{"formula": "bcc Mo Σ5 (310)[001] symmetrical tilt grain boundary with Ru impurity", "case": "solute replacing Mo at 2.1 Å from the GB plane, coverage of 1 atom per 0.78 nm²", "xc": "r2SCAN", "remark": "this method missed its lab check", "segregation energy from a substitutional site in bulk Mo (negative if bound) [eV]": -0.45}